Computed values

Q: What does DFT (r2SCAN) give for La2In2O2Se3S (space group Pmc21)?
A: The m_h* (harmonic average over directions) is 1.342 m_0.

Task: estimate the SevenNet-l3i5 (machine-learned potential) result for CrPb2O4 (space group I4/mmm) (remark: without LO-TO splitting).
Answer: ω_max(Γ) 418 cm-1

Task: estimate the MACE-MPA-0+D3(BJ) (machine-learned potential) result for TiHf2Se4S2 (space group C2/m).
Answer: compression modulus 43 GPa

Task: estimate the DFT (PBEsol) result for lanthanum oxytelluride (space group P-3m1).
Answer: elastic modulus C13 60.56 GPa, elastic modulus C33 163.2 GPa, elastic modulus C44 57.71 GPa, Poisson's ratio from the Hill-averaged bulk and shear moduli 0.278, longitudinal sound velocity v_l (polycrystalline) 4.771 km s⁻¹ and transverse sound velocity v_t of the polycrystalline aggregate 2.645 km s⁻¹

Task: estimate the G0W0+BSE result for NaAgF6 (space group R-3) (+2% uniaxial strain along [1-100]).
Answer: electron–hole binding energy of the lowest direct excitonic state 3.805 eV

Q: What does DFT (r2SCAN) give for Nb2TiSi2 (space group P4/mbm)?
A: The room-temperature resistivity is 28 uOhm cm.

Q: What does PET-OMAD-S (machine-learned potential) give for CdSiBi2 (space group I-42d)?
A: The atomic volume is 33 Å^3/atom.

Q: What does DFT (r2SCAN) give for Fe2Pb2OS2F2 (space group I4/mmm) (at 4 GPa)?
A: The change in cell volume is -4.271 %.

Task: estimate the DD-RSH-CAM+SOC result for PbCd4Se5 (space group Imm2) (+5.4% shear strain between [100] and [010]).
Answer: theoretical electronic band gap 2.1 eV

Q: What does AK13 give for In2Mg2CaN4 (space group Cm)?
A: The theoretical electronic band gap is 1.4 eV.

Task: estimate the DFT (PBEsol) result for RbMgSbI6 (space group P312) (at 8 GPa).
Answer: theoretical lowest direct bandgap 2.015 eV

Task: estimate the PBEsol+SOC result for CuLi4NCl2 (space group Immm).
Answer: theoretical lowest direct bandgap 1.197 eV

Task: estimate the M11 result for Ca2SnTe3 (space group P-3m1).
Answer: theoretical electronic band gap 6.0 eV

Task: estimate the PET-OMat-S (machine-learned potential) result for Ga2AlPd2Y (space group P-3m1) (remark: without LO-TO splitting).
Answer: ω_max(Γ) 261 cm-1

Q: What does PET-MAD-S 1.6 (machine-learned potential) give for SnNaAs (space group P3m1) (remark: without LO-TO splitting)?
A: The ω_max(Γ) is 220 cm-1.

Q: What does DFT (r2SCAN) give for GaPd8 (space group I4/mmm)?
A: The atomic volume is 15 Å^3/atom.